Calculated properties

At the a collision-limit estimate on CCSD(T)//PBE0-D3(BJ) level, the gas-phase reaction CF4 → CF3 + F (remark: not checked against measurements) shows a log10 of an upper bound on the high-pressure rate constant in s⁻¹ at 200 °C of -41.2, a log10 of an upper bound on the high-pressure rate constant in s⁻¹ at 300 °C of -30.8 and a log10 of an upper bound on the high-pressure rate constant in s⁻¹ at 400 °C of -23.5.
According to ωB97M(2)//PBE0-D3(BJ), the gas-phase reaction LaCl2(NEtMe) → LaCl2 + NEtMe (remark: not checked against measurements) has a reaction enthalpy for bond cleavage at 298 K of 369.9 kJ/mol.
According to optB86b-vdW on r²SCAN geometries, Cu migration by the interstitial mechanism in W2C [P-31m] (remark: not checked against measurements) has a migration energy in the (001) plane of 1.86 eV, an upper bound on the 3D migration barrier of 3.10 eV and a dissolution energy of Cu at the rate-limiting saddle point (reference: bulk copper) of 5.04 eV.
At the HSE06//r²SCAN+rVV10 level, (101)-oriented α-cristobalite SiO2 whose surface, originally holding 4.9 F/nm², has lost 3.7 O/nm² and gained 2 F for every O lost (A = 1.63 nm² per surface cell) shows a valence band maximum of the slab's upper half relative to vacuum of -10.73 eV and a LUMO level of the upper half of the slab relative to vacuum of -2.11 eV.
According to HSE06 on r²SCAN+rVV10 geometries, rocksalt-structured GaN with 4.17% of its cation sites taken by Ca and 4.17% by Zr (fully relaxed, single Ga44Ca2Zr2N48 SQS) (remark: not checked against measurements) has a valence band top measured from that of the wurtzite phase, using anion alignment of 0.22 eV and a CBO with respect to the wurtzite phase (anion-aligned, positive if higher than in wurtzite) of -1.02 eV.
At the harmonic transition-state theory on optB88-vdW//rev-vdW-DF2 level, the reaction H2* → 2 H* on Mo(110) precovered with 10.7 F per nm² (1.12 nm² cell) (remark: the same calculation in rev-vdW-DF2 missed its lab check on clean surfaces' barriers; an adsorbed state may be short-lived; the layer has a lower arrangement that the search missed) shows a log10 of the rate constant of the forward reaction in s⁻¹ at 200 °C of 10.4, a log10 of the rate constant of the forward reaction in s⁻¹ at 300 °C of 10.9 and a log10 of the rate constant of the forward reaction in s⁻¹ at 400 °C of 11.2.
According to PBEsol ΔSCF on r²SCAN+rVV10 geometries, a surface Ti atom (bonded to 5 O, and to Cl of the adsorbate; 0.6 Å below the adsorbate-free surface's top heavy atom) beside the adsorbed product of the step MoO2Cl2 → MoO2Cl* + Cl* on bare (101) surface of anatase TiO2 (at a coverage of 0.86/nm²) (remark: its lab check passed, but had no case like this; the product may have lower forms; less sure for a transition metal in a compound) has a Ti 2p3/2 relative binding energy (substrate line set to zero) of 0.08 eV.
According to r²SCAN+rVV10//rev-vdW-DF2, the reaction SiH2N(CH3)2* → SiHN(CH3)2* + H* on Si-terminated TaSi2(10-12) (remark: not checked against measurements) has a ΔE_rxn (species adsorbed separately) of -0.08 eV.
According to rev-vdW-DF2//r²SCAN+rVV10, the reaction O-H* + Hf(MeCp)2Me2 → O-Hf(MeCp)Me2* + MeCpH (Hf(MeCp)2Me2 = dimethylbis(methylcyclopentadienyl)hafnium) on hydroxylated m-ZrO2(-111) slab carrying 4.5 bridging OH per nm² (slab cell with a surface area of 1.33 nm²) (remark: r2SCAN+rVV10 missed its lab check on barriers; a lower path may exist) has an activation barrier from the adsorbed state of 1.20 eV and a transition-state level, with the zero of energy at the separated reactants of 0.28 eV.
According to HSE06, interstitial Fe in monoclinic HfO2 [P21/c] (charge -1, spin 1/2, about C1 symmetry, nucleus: O with 1 Fe at 2.02 Å and 3 Hf at 2.11 to 2.15 Å, 2.02 Å from the atom with the most spin) has a ¹⁷O principal hyperfine coupling constant (smallest in magnitude) of -10.8 MHz, a ¹⁷O principal hyperfine coupling constant (middle by magnitude) of -13.9 MHz, a largest-magnitude principal value of the ¹⁷O hyperfine tensor of -19.3 MHz and a core spin-polarisation contribution to A_iso(¹⁷O) of 2.24 MHz.
According to HSE06 on r²SCAN geometries, an interstitial Cu solute atom in hydrogenated amorphous silicon carbonitride SiCN:H (39% H) (Fermi level in the centre of the gap) (remark: not checked against measurements; the glass is a bond-switching model; no lower charge was tried) has a lowest-energy charge state of 1 e.
At the HSE06 level, the (V_Zn + Si_Zn) complex in wurtzite zinc(II) oxide (charge +2, spin 1, about Cs symmetry, nucleus: O with 3 Zn at 1.88 to 1.92 Å, 3.44 Å from the atom with the most spin) shows a site-projected net spin of p character (PAW sphere) of 0.039 electrons.
According to HSE06, Ti_i in trigonal LN (remark: a lower state may be missing; less sure for a partly filled d or f shell; the host's gap is unsure; the guest may have taken a host atom's site; this method missed its lab check) has a charge-state transition level (4+/3+) referenced to the VBM of 3.63 eV, a charge-state transition level (4+/3+) under the CBM of 1.60 eV, a charge-state transition level (3+/2+) referenced to the VBM of 4.31 eV and a charge-state transition level (3+/2+) under the CBM of 0.92 eV.
According to binary-encounter-Bethe (BEB) theory on Hartree-Fock orbitals with an ωB97M-V threshold, gaseous Sb(OH)2 (name: dihydroxoantimony) (remark: not checked against measurements) has a total electron-impact ionization cross section Q_ion(50 eV) of 7.09 Å², a total electron-impact ionization cross section Q_ion(70 eV) of 7.53 Å², a total electron-impact ionization cross section Q_ion(100 eV) of 7.39 Å², a total electron-impact ionization cross section Q_ion(200 eV) of 5.97 Å², a total electron-impact ionization cross section Q_ion(500 eV) of 3.56 Å² and a total electron-impact ionization cross section Q_ion(1000 eV) of 2.18 Å².
At the ωB97X-D3(BJ) level, gaseous TeH(NCO)⁺ (doublet, cation of: hydrido(isocyanato)tellurium) shows a r(Te-H) of 1.657 angstrom, a r(Te-N) of 1.922 angstrom and a ∠H–Te–N of 92 deg.
At the optB88-vdW//rev-vdW-DF2 level, the dissociation of adsorbed CH3CHCHCH2 into adsorbed CH2CHCHCH2 and H on Ir(211) (remark: not checked against measurements) shows a ΔE_rxn (species adsorbed separately) of -0.56 eV.
According to transition-state theory on optB88-vdW//r²SCAN+rVV10, the reaction Hf(NMe2)4 → C8H23HfN4* + H* (by C-H scission; Hf(NMe2)4 = tetrakis(dimethylamido)hafnium) at a full inhibitor layer of methanesulfonic acid (bound by MeSO3H → CH3SO3* + ½ H2; 5.7 per nm²) on bare Ru(0001) surface (in-plane cell area 1.57 nm², pressure of the gas 10 Pa) (remark: not checked against measurements; a product has no bond to the surface, and might desorb; an inhibitor lifts off the surface, over an unknown barrier; includes a rearrangement of the surface; the inhibitors move aside, over an unknown barrier; with estimated vibrations) has a log10 of the reverse rate constant in s⁻¹ at 250 °C of -3.9.
At the r²SCAN+rVV10//rev-vdW-DF2 level, C adlayer on the Al-terminated NiAl(100) surface (lateral cell area: 1.0 nm²) (remark: not checked against measurements; the surface itself rearranges; at best metastable in rev-vdW-DF2) shows a mean energy of formation per adsorbate from CH4(g) and H2(g) at 10.0 per nm² of 2.06 eV.
According to RPBE//rev-vdW-DF2, the surface reaction TaBr* + H* → Ta* + HBr* on the Al-terminated Al3Ta(110) surface (remark: this method puts whole depositions too far uphill) has a ΔE_rxn (species adsorbed separately) of 2.10 eV.
According to PBEsol, P_As in c-boron arsenide (charge-neutral) has a direction-independent on-site spring constant k of phosphorus of 20.2 eV/Å².
According to PBEsol on HSE06+D3(BJ) geometries, the model's 9 Al atoms bonded to six O in the amorphous Al2O3 in a stack of amorphous Al2O3/monolayer MoS2 stack (remark: atoms' shifts narrowly missed their lab check; one small model of the interface; the frozen core made Al's shifts 12% off in test molecules) has a mean initial-state ΔBE(Al 2p) relative to the a-Al2O3 interior average of 0.00 eV, a minimum initial-state Al 2p core-level shift relative to the mean line inside the amorphous Al2O3 of -0.52 eV and a maximum initial-state Al 2p core-level shift relative to the mean line inside the amorphous Al2O3 of 0.44 eV.
According to PBEsol ΔSCF on r²SCAN+rVV10 geometries, an O atom (bonded to N, and to Ti of the surface) of intact adsorbed NO on bare TiN(100) (coverage 0.86 per nm²) (remark: its lab check passed, but had no case like this) has a BE(O 1s) relative to the Fermi edge with single-line experimental calibration of 531.46 eV.
At the RPBE at r²SCAN's lattice level, the (H_i + V_As) complex in CuAu-type As2GaIn (In and Ga in alternate (001) planes (the real alloy is mostly random), charge 0, Cs symmetry, local vibrational mode: the highest of 3, mainly a stretch of Ga-H) (remark: the structure may be metastable in r2SCAN) shows a harmonic wavenumber for a supercell of 64 lattice sites with single-k-point sampling of 1752 cm-1.
According to r²SCAN + T-matrix and Boltzmann transport, Sn_P in ZB indium(III) phosphide (charge state -1, free-carrier scattering neglected, defect concentration 1 × 10²⁰ cm⁻³) (remark: this method missed its lab check on dopants that give free carriers; the defect's scattering is probably a little low) has a decrease in the lattice contribution to the thermal conductivity at 300 K of 61 % and an additional thermal resistivity at 300 K of 24 m K/kW.